Simulation summary

Crystal; Space group; System; Theory; Remark; Result
monoclinic LuScSi₂O₇; C2, No. 5; V_O× defect (site 3 of 4), 33-atom cell; PBEsol; -; "mean outward relaxation of the nearest neighbours around the defect -0.302 angstrom; largest displacement magnitude among host-lattice atoms 0.314 angstrom"
rhombohedral In₇P₂As₅; R3m, No. 160; -; PET-OMat-S (machine-learned potential); -; E_f -0.23 eV per atom
ilmenite-type zinc metastannate; R3̄, No. 148; (0001) surface, 4.8 Å film; PBE; -; "mean nearest-neighbor separation 1.950 angstrom; extent of the slab's atomic coordinates along the surface normal 2.866 angstrom; shortest interatomic distance 1.916 angstrom"
rhombohedral MgCd₃ZnTe₅; R3m, No. 160; (112̄0) surface, 6.8 Å film; LAK; -; IP 5.49 eV
tetragonal SnSi₂Ge₃; I4̄m2, No. 119; -; PBEsol; -; "C33 117.0 GPa; C44 55.23 GPa; Poisson's ratio (Hill) 0.232; empirically estimated Vickers hardness 6.946 GPa; longitudinal sound velocity v_l (polycrystalline) 5.349 km s⁻¹; isotropic aggregate V_S 3.159 km s⁻¹"
monoclinic In₄AlGaAs₃Sb₃; Cm, No. 8; -; PBE; -; "electronic density of states near the Fermi level (within about 0.4 eV) 0.070 states/eV per atom; formation energy referenced to the P1 phases of In₄Al₂As₃Sb₃ and In₄Ga₂As₃Sb₃ 1.593 meV/atom"
2H-SiGe; -; (112̄0) surface, 11.9 Å film, hydrogen-capped; PBEsol; doubtful: it includes the strain energy of another functional's geometry; surface energy referenced to the bulk and molecular H₂ 0.267 J/m^2
monoclinic Hf₂Zr₂AuCu; C2/m, No. 12; (100) surface, 22.5 Å film; PBEsol; -; calculated bandgap energy 0.00 eV
Sn4C3Ge; R3m; (11-20) surface, 7.5 Å film; PBE+D3(BJ); doubtful: it includes the strain energy of another functional's geometry; surface energy σ 1.16 J/m^2
monoclinic Hf₂ZrTiS₈; P2/m, No. 10; two-dimensional structure, 3 layers; LDA; -; electron affinity (EA) 5.86 eV
scheelite-type zirconium silicate; -; N_O defect, 3.12% N; PBEsol; -; "cell length a 4.741 angstrom; c 10.48 angstrom; mean dopant–nearest-neighbour distance 1.731 angstrom; relative change in volume per atom 0.421 %"
monoclinic InGa₄PSb₄; Cm, No. 8; (010) surface, 8.6 Å film; PBEsol; -; "mean nearest-neighbor separation 2.542 angstrom; extent of the slab's atomic coordinates along the surface normal 7.284 angstrom; shortest interatomic distance 2.317 angstrom"